DFT results

SevenNet-l3i5 (machine-learned potential) predicts that Al3AgSn (Cm) (at 5 GPa) (remark: doubtful) has an atomic volume of 18.1 Å3/atom.

DFT (r2SCAN) gives K2Li8NbO10Ta (P1, no. 1) (remark: doubtful) an electron band mass of 6.91 mₑ.

GW (G0W0@PBE) gives cubic O3PbTi (Pm-3m, no. 221) (on the lattice of BaTiO3) a calculated bandgap of 2.80 eV.

MACE-MPA-0+D3(BJ) (machine-learned potential) predicts that Ga7InSe8 (P3m1, no. 156) has a Voigt–Reuss–Hill shear modulus of 19.79 GPa, a Hill Young's modulus E_H of 49.57 GPa, a C11 of 83.21 GPa, a C12 of 26.16 GPa, a C13 of 12.39 GPa and a C33 of 47.58 GPa.